Calculated properties

| crystal | space group | method | result |
|---|---|---|---|
| Pt$_{3}$GaO$_{8}$ | R$\bar{3}$m | r²SCAN+rVV10 | local magnetic moment on Pt 0.11 μ_B |
| Ba2 S2 Se2 U1 | I4/mmm, no. 139 | r²SCAN+rVV10 | local magnetic moment on U 1.85 μ_B; local magnetic moment on Se -0.03 μ_B; local magnetic moment on S -0.05 μ_B |
| C26H22CuN4O10 | P-1 | r²SCAN+rVV10 | local magnetic moment on Cu 0.68 μ_B |
| Na3Cr2PaTe6 | C2/m | r²SCAN+rVV10 | local magnetic moment on Cr 3.63 μ_B; local magnetic moment on Pa 0.84 μ_B |